PBEsol + dilute-defect thermodynamics predicts that Al6Re (space group Cmcm) (0.2 at.% excess Re) (remark: the same calculation in r2SCAN missed its lab check on diffusion in compounds) has an effective activation energy for diffusion via Al vacancies along the b axis at 300 °C (formation + migration) of 1.56 eV and a Q$_{eff}$ for Al interstitial-mediated diffusion, ∥ b, 300 °C (E$_f$ + E$_m$) of 2.19 eV.